1. an extra Co atom in fluorosilicate glass (SiOF) with 7% F, charge 0, mean over cells' lowest sites: DFT-r2SCAN (remark: this method missed its lab check; the glass is a bond-switching model) nearest-neighbor distance of Co 1.81 Å
2. an extra Co atom in amorphous SiO2, charge +2, mean over cells' lowest sites: DFT-r2SCAN (remark: this method missed its lab check; a learned potential made the glass) nearest-neighbor distance of Co 1.99 Å
3. additional cobalt atom in the amorphous HfSiO₄ matrix, charge state +3, averaged over the lowest-energy site in each cell: DFT-r2SCAN (remark: this method missed its lab check; a learned potential made the glass) nearest-neighbor distance of Co 1.77 Å
4. Cu (Fm-3m), Co on Cu's site at the 1/2⟨110⟩ edge dislocation, Burgers vector 1/2⟨110⟩, line along ⟨112⟩, glide plane (111), one defect per 8.7 Å of line: DFT-PBEsol distance between Co and its closest neighboring atom in the bulk 2.5 Å, q_Löwdin(Co), bulk 0.00 e, local magnetic moment of Co in the bulk host (Hirshfeld partitioning) 1.19 μB